Simulation summary

r²SCAN+rVV10 gives an O atom (in OH; bonded to H, and to 3 Cu of the surface) of reacted HO2 (split into OH (on Cu) and O (on Cu)) on bare Cu(111) surface (coverage 1.14 × 10¹⁴ cm⁻²) (remark: other products may be lower) a length of the O–H bond of 0.96 Å, a smallest r(O–Cu) to a substrate atom of 1.99 Å, a longest adsorbate–surface O–Cu bond of 2.01 Å and a height above the topmost non-hydrogen atom of the adsorbate-free surface of 1.3 Å.
r²SCAN+rVV10 gives substitutional N on the S site in a freestanding puckered SnS monolayer (remark: a lower bound, as the guest's own compounds aren't counted; not checked against measurements) a formation energy at q = 0 under tin-rich conditions with N₂ gas as the nitrogen source of 1.78 eV and a formation energy at q = 0 under sulfur-rich conditions with N₂ gas as the nitrogen source of 2.55 eV.
hybrid DFT (HSE06) predicts that Ge on Hf's site in HfZrO4 (space group Pc) (an ordered alloy, in its lowest form at each charge) (remark: not checked against measurements) has a thermodynamic transition level ε(0/-2) relative to the valence band maximum at a hydrostatic volumetric strain of -1.5% of 4.023 eV, a thermodynamic transition level ε(0/-2) relative to the valence band maximum at a hydrostatic volumetric strain of +1.5% of 3.814 eV, a (0/-2) charge transition level above the VBM at -2% biaxial strain in the (001) plane of 4.104 eV, a (0/-2) charge transition level above the VBM at +2% biaxial strain in the (001) plane of 3.782 eV, a thermodynamic transition level ε(0/-2) relative to the valence band maximum, uniaxial stress along [100] giving -1% strain of 3.891 eV and a thermodynamic transition level ε(0/-2) relative to the valence band maximum, uniaxial stress along [100] giving +1% strain of 3.935 eV.
harmonic transition-state theory on RPBE//rev-vdW-DF2 gives formation of cyclo[C(CHCH)CCHCHCH]* and H* from cyclo[C(CHCH)CHCHCHCH]* on the Ir(211) facet a log10 of the forward rate coefficient in s⁻¹ at 200 °C of 2.0, a log10 of the forward rate coefficient in s⁻¹ at 300 °C of 4.0, a log10 of the forward rate coefficient in s⁻¹ at 400 °C of 5.4 and a log₁₀(k_−1/s⁻¹), reverse step, per site with θ = 1 for each reacting adsorbate, T = 300 °C of 4.0.
r²SCAN+rVV10 predicts that the reaction SiH2Cl2(g) → SiH2Cl* + Cl* (dissociative adsorption) at the two atoms of one dimer (bare Si and bare Si) on H-covered silicon (001) surface with 2×1 periodicity, apart from the reaction site, containing one P atom in the nearest like top-layer site not bonded to the reaction site (no H on P, 2.36 nm² surface cell) (remark: this method missed its lab check on barriers) has a transition-state energy relative to the adsorbed state of 0.06 eV, a transition state energy with respect to the isolated reactants of -0.34 eV, a reverse reaction barrier of 2.06 eV and an energetic span of the reaction path (largest rise from any state to a later one) of 0.06 eV.
DFT (r2SCAN) predicts that Y replacing Hf at the I2 fault, (0001) plane, in Hf (space group No. 194) (remark: not checked against measurements) has an E_seg at the site nearest the fault plane, negative for binding of 0.050 eV.
r²SCAN+rVV10 gives an otherwise bare Cu₂O(111) slab with adsorbed ClSiMe3 (adsorbed without dissociation, 0.81/nm²) (remark: at best metastable, as a reacted form is lower in r2SCAN+rVV10) a total Bader charge summed over the adsorbate atoms, net of nuclear charge of 0.07 e and a VL shift upon adsorption of -1.06 eV.
LC-ωPBE-D3(BJ)/SMD//B3LYP-D4 predicts that the aqueous cleavage of the Ge-O bond of GeF3-OGe(OH)3 (a cluster model of GeO2) by H2O2 (keeping its O-O bond) (3 further explicit waters, etchant at 1 mol/L, associative path) (remark: this method missed its lab check) has a Gibbs free energy of the fifth intermediate (adduct) relative to the separated reactants at 25 °C of 2.7 kJ mol⁻¹, a TS6 Gibbs energy vs. free reactants (Ge-O bond rupture, 25 °C) of 10.8 kJ mol⁻¹ and a relative free energy of the product complex (PC) at 25 °C, with the sum of the isolated reactants set to zero of -12.1 kJ mol⁻¹.
r²SCAN-D4/SMD//B3LYP-D4 gives the aqueous cleavage of the Ge-O bond of Ge(OH)3-OSi(OH)3 (a cluster model of SiGe's oxide) by water (3 further explicit waters, in pure water, associative path) (remark: this method missed its lab check) a largest free energy barrier at 25 °C measured from the reactants or any preceding minimum of 36.8 kJ mol⁻¹ and a log10(k_Eyring/s⁻¹) per bond at 25 °C in pure water of 6.4.
DD-r²SCAN predicts that the vacancy–Si complex (V_N–Si_Ga) in wurtzite GaN (M_tot = 1 μ_B at q = +1, M_tot = 0 μ_B at q = 0) (remark: the pair isn't bound at some charges) has a generalised configuration coordinate offset ΔQ between the +1 and 0 charge states of 4.64 amu^½ Å and a maximum atomic displacement between charge states +1 and 0 of 0.31 Å.
rev-vdW-DF2//r²SCAN+rVV10 gives HfCp2Me2 adsorbed on hydroxylated monoclinic ZrO2(-111), with 4.5 bridging OH per nm² (adsorbed without dissociation, 0.75/nm²) (remark: not checked against measurements; a bond of the surface opens) an adsorbate binding energy Eb (more negative = stronger binding) of -0.90 eV.
RPBE//r²SCAN+rVV10 predicts that the etch step (*NH)2(*O)SiF + HCl(g) → (*NH)2SiClF + *OH (HCl breaking the Si-O back bond; NH in place of two of the site's O neighbours) on α-cristobalite SiO₂(101) slab terminated by 4.9 single Si–OH groups per nm² of surface (1.63 nm² supercell) (remark: r2SCAN+rVV10 missed its lab check on barriers) has an intrinsic activation barrier (referenced to the adsorbed reactants) of 2.19 eV, a barrier height relative to the separated reactants of 2.02 eV and an activation energy of the reverse reaction of 1.22 eV.
hybrid DFT (HSE06) gives an O vacancy with added F near the interface of amorphous SiO2 on amorphous InGaZnO4 (model 2) (3.2 Å into the amorphous InGaZnO4 from interface 1) (remark: one site in one model; a nearby site is lower; a lower state of another sort isn't counted; a lower structure may be missing; includes a wider rearrangement of the stack; not checked against measurements) a defect passivation energy, F₂ molecule reference, mid-gap Fermi level of amorphous InGaZnO₄ (negative = energy released) of -4.77 eV and an energy of reaction for passivation from HF with 1/2 H₂ given off, Fermi energy at midgap of amorphous InGaZnO₄ (negative = exothermic) of -1.87 eV.
DFT (LDA) predicts that wurtzite Al0.75Sc0.25N with La on 2.08% of the cation sites (stress-free, one quasi-random Al35Sc12LaN48 cell, lowest unconstrained path found for polarization reversal in 48 formula units) (remark: not checked against measurements) has a ferroelectric switching barrier of 81.1 meV per formula unit.
PBEsol on rescaled r²SCAN geometries (VASP) predicts that Zn_Al at the (111) intrinsic stacking fault in Al (space group No. 225) (vs. its position in the bulk host) (remark: not checked against measurements) has a site energy ΔE in a hexagonal (ABA) stacking environment, 1.2 Å from the central plane of the planar defect of 0.008 eV, a segregation energy in a cubic-stacked layer 3.5 Å from the fault centre of 0.016 eV and a segregation energy in a cubic-stacked layer 5.8 Å from the fault centre of -0.010 eV.
transition-state theory on rev-vdW-DF2//r²SCAN+rVV10 predicts that the reaction N-H* + Ru(PhEt)(Et-chd) → N-Ru(Et-chd)(PhEt·H)* (Ru(PhEt)(Et-chd) = (1-ethyl-1,4-cyclohexadiene)(ethylbenzene)ruthenium) on a-Si₃N₄ surface bearing 4.3 NH₂ groups and 4.3 NH groups per nm² (in-plane cell area 1.16 nm², pressure of the gas 10 Pa) (remark: this method missed its lab check on sticking probabilities; a lower path may exist; crowded by its periodic images; its edge-sharing tetrahedra may be unusually reactive; one patch of a glass that a learned potential made; the adsorbed and transition states count from slightly different forms of the surface; the reference surface relaxed to a lower form; the slab has a lower form; with estimated vibrations) has a log10 of the first-order rate constant for reaction of the adsorbed species, in s⁻¹, at 250 °C of -5.8.
rev-vdW-DF2 gives an ordered monolayer of the phosphonic acid C11H25O4P (R-PO(OH)2 → RPO3H* + ½ H2, R = 11-hydroxyundecyl) on bare Co(0001) (4.76 molecules per nm², 1 per cell) (remark: this kind of calculation missed its lab check; such changes were mostly too negative) a work function shift relative to the uncoated surface of -1.28 eV.
RPBE//rev-vdW-DF2 gives *BH₃ → *BH₂ + *H on Mo(110) predosed with oxygen to 8.0 atoms nm⁻² (1.12 nm² surface supercell) (remark: any barrier to entering the layer is left out) an apparent activation barrier, referenced to the gas-phase reactant of -1.21 eV.
a collision-limit estimate on CCSD(T)//PBE0-D3(BJ) gives the gas-phase reaction Sb(iBu)3 → Sb(iBu)2 + iBu (remark: not checked against measurements) a common logarithm of an upper bound on the high-pressure-limit rate constant in s⁻¹ at 200 °C of -5.9, a common logarithm of an upper bound on the high-pressure-limit rate constant in s⁻¹ at 300 °C of -1.2 and a common logarithm of an upper bound on the high-pressure-limit rate constant in s⁻¹ at 400 °C of 2.1.
RPBE//rev-vdW-DF2 predicts that MoOI adsorbed on Si-terminated hexagonal MoSi2(10-11) (remark: the same calculation in rev-vdW-DF2 missed its lab check) has an adsorption energy ΔE_ads (exothermic negative) of -4.09 eV and a formation energy referenced to solid Mo and gas-phase HI, H₂O and H₂ of -1.38 eV.
rev-vdW-DF2 gives atomic O adsorbed on bare θ-TaN(0001), ending in Ta (coverage of 1.12 × 10¹⁴ cm⁻²) (remark: the surface is metastable, as it has a lower form) a shortest bond from adsorbate O to surface Ta of 2.05 Å.
DFT (PBEsol) predicts that interstitial As (Asᵢ) diffusion in HfO₂ (space group No. 29) (path: the lowest for long-range travel along one line, charge -1) (remark: a rival form or path lies close; not checked against measurements) has a ΔP_min, lowest principal value of the transition-state elastic dipole tensor less the orientational average of the ground-state one (P > 0 for expansion) of -18.0 eV, an intermediate principal value of the saddle-point elastic dipole tensor relative to the orientation-averaged ground state (positive = expansive) of -3.5 eV and a max. principal value of the migration dipole tensor, transition state minus orientational average of the ground state (> 0 for expansion) of 7.0 eV.
harmonic transition-state theory on rev-vdW-DF2 gives CH₃CH(CH₃)NH* → CH₃CH(CH₃)N* + H* on the Si-terminated NiSi₂(111) surface (remark: this method missed its lab check on barriers) a log10 of the forward rate coefficient in s⁻¹ at 200 °C of -3.7, a log10 of the forward rate coefficient in s⁻¹ at 300 °C of -0.9, a log10 of the forward rate coefficient in s⁻¹ at 400 °C of 1.1 and a log₁₀(k_−1/s⁻¹), reverse step, per site with θ = 1 for each reacting adsorbate, T = 300 °C of 7.5.
r²SCAN ΔSCF gives Ga on Zn's site next to a vacancy of Zn in wurtzite ZnO (space group P63mc) (charge -1, atom: O with 3 Zn at 1.88 to 1.89 Å, 2.1 Å from the defect) (remark: such values missed their lab check) an O 1s core-level shift relative to the perfect crystal of -1.47 eV, an initial-state component of the oxygen 1s XPS chemical shift, referenced to the defect-free host of -1.52 eV and a final-state contribution to the O 1s core-level shift relative to the perfect crystal of 0.05 eV.